With DFT-r2SCAN, we obtain for BaMg2 (P63/mmc) a clean-limit London penetration depth (r2SCAN, with any spin-orbit correction) of 78 nm, a r2SCAN superconducting coherence length in the clean limit, including any spin-orbit correction of 1865 nm, a λ × mean-squared phonon energy from r2SCAN (SOC correction included, if any) of 73 meV² and an ω<sub>log</sub> of 9.9 meV.